strontium rhodium ruthenium oxide (SrRhRuO6) [P312, no. 149]; DFT-r2SCAN; root mean square atomic displacement (O, ∥ c, 298 K) 0.105 Å; O RMS displacement ⊥ c at 298 K 0.093 Å
BaZn2(BO3)2 [P2_12_12_1, no. 19]; DFT-r2SCAN; rms vibrational amplitude of Ba in the a direction at 298 K 0.113 Å; RMS atomic displacement (Ba, b axis, 298 K) 0.112 Å; root mean square atomic displacement (Ba, ∥ c, 298 K) 0.101 Å; rms vibrational amplitude of Zn in the a direction at 298 K 0.093 Å; RMS atomic displacement (Zn, b axis, 298 K) 0.109 Å; root mean square atomic displacement (Zn, ∥ c, 298 K) 0.098 Å
lutetium bismuth oxide (LuBiO3) [Pnma, no. 62]; DFT-r2SCAN; rms vibrational amplitude of Lu in the a direction at 298 K 0.069 Å; RMS atomic displacement (Lu, b axis, 298 K) 0.067 Å; root mean square atomic displacement (Lu, ∥ c, 298 K) 0.069 Å; rms vibrational amplitude of Bi in the a direction at 298 K 0.075 Å; RMS atomic displacement (Bi, b axis, 298 K) 0.088 Å; root mean square atomic displacement (Bi, ∥ c, 298 K) 0.072 Å
gallium aluminum vanadium oxide (GaAl2VO6) [R3, no. 146]; r²SCAN+U; root mean square atomic displacement (Ga, ∥ c, 298 K) 0.060 Å; Ga RMS displacement ⊥ c at 298 K 0.056 Å; root mean square atomic displacement (Al, ∥ c, 298 K) 0.060 Å; Al RMS displacement ⊥ c at 298 K 0.057 Å; root mean square atomic displacement (V, ∥ c, 298 K) 0.058 Å; V RMS displacement ⊥ c at 298 K 0.053 Å
SrLaON [R3m]; DFT-r2SCAN; root mean square atomic displacement (Sr, ∥ c, 298 K) 0.078 Å; Sr RMS displacement ⊥ c at 298 K 0.085 Å; root mean square atomic displacement (La, ∥ c, 298 K) 0.076 Å; La RMS displacement ⊥ c at 298 K 0.072 Å; root mean square atomic displacement (O, ∥ c, 298 K) 0.095 Å; O RMS displacement ⊥ c at 298 K 0.102 Å
YZnPO [R-3m, no. 166]; DFT-r2SCAN; root mean square atomic displacement (Y, ∥ c, 298 K) 0.069 Å; Y RMS displacement ⊥ c at 298 K 0.069 Å; root mean square atomic displacement (Zn, ∥ c, 298 K) 0.101 Å; Zn RMS displacement ⊥ c at 298 K 0.087 Å; root mean square atomic displacement (P, ∥ c, 298 K) 0.077 Å; P RMS displacement ⊥ c at 298 K 0.076 Å
Na2MgSn intermetallic [P6_3/mmc, no. 194]; DFT-r2SCAN; root mean square atomic displacement (Na, ∥ c, 298 K) 0.147 Å; Na RMS displacement ⊥ c at 298 K 0.162 Å; root mean square atomic displacement (Mg, ∥ c, 298 K) 0.164 Å; Mg RMS displacement ⊥ c at 298 K 0.112 Å; root mean square atomic displacement (Sn, ∥ c, 298 K) 0.123 Å; Sn RMS displacement ⊥ c at 298 K 0.102 Å
LaCr(PO4)2 [P-3, no. 147]; r²SCAN+U; root mean square atomic displacement (La, ∥ c, 298 K) 0.067 Å; La RMS displacement ⊥ c at 298 K 0.112 Å; root mean square atomic displacement (Cr, ∥ c, 298 K) 0.062 Å; Cr RMS displacement ⊥ c at 298 K 0.061 Å; root mean square atomic displacement (P, ∥ c, 298 K) 0.068 Å; P RMS displacement ⊥ c at 298 K 0.064 Å